At the DFT-PBEsol level, an Ir-on-Ag substitution (Ir_Ag) in L1₂-ordered Pt3Ag (on 1 of 8 sublattice sites) shows a substitution energy E_sub of 0.18 eV.
According to LAK, a neutral Ba vacancy (site 1 of 2) in Ba3ZrRu2O9 (space group P63/mmc) (30-atom cell, from the pure elements) (remark: doubtful: it includes the strain energy of another functional's geometry) has an energy of formation of 6.53 eV.
According to DFT-r2SCAN, tetragonal Fe2CoRu5Ga8 (space group I4/mmm) (remark: doubtful) has an enthalpy of formation of -0.22 eV per atom.
At the PET-OMat-S (machine-learned potential) level, tetragonal Zr4CoPt(110) surface (space group P4/mcc) (9.1 Å thick layer) shows a surface energy of 1.48 J m-2.
According to rVV10, an atomically thin sheet of rhombohedral CoO8Cl2 (space group R-3) (1-layer slab) has an ionization energy of 7.41 eV.
At the HSE12s level, trigonal NiCu5(11-20) surface (space group P-3m1) (6.3 Å thick layer) (remark: doubtful: it includes the strain energy of another functional's geometry) shows a surface energy of 1.30 J m-2.
At the rMS-RPBEl level, a Be-on-Si substitution (Be_Si) in cubic trivanadium silicide (on 1 of 8 sublattice sites) shows a substitution energy E_sub of 2.12 eV.
According to DFT (LDA), a neutral vacancy on the K sublattice (V_K) in rhombohedral KIBr2 (space group R-3m) (cell size N_atoms = 28) (remark: doubtful) has a total spin moment ms of the cell of 0.000 μB and a max. atomic spin moment ms of 0.000 μB.